Computed values

According to r2SCAN, a Zn atom (bonded to 4 O; 3.42 Å from the defect) at an O vacancy (charge 0; the missing O was bonded to 1 Ga and 2 Zn; nearest metals Zn at 1.5 Å, Ga at 1.6 Å, Zn at 1.8 Å, Zn at 3.4 Å and In at 3.6 Å) in amorphous indium gallium zinc oxide with an atomic ratio of In:Ga:Zn = 1:1:4 (remark: not checked against measurements; a learned potential made the glass; with the core hole its sign may differ) has an initial-state Zn 1s core-level binding energy shift relative to the Zn average in the defect-free film of -0.17 eV and an initial-state Zn 1s core-level binding energy shift relative to the same atom in the defect-free structure of -0.03 eV.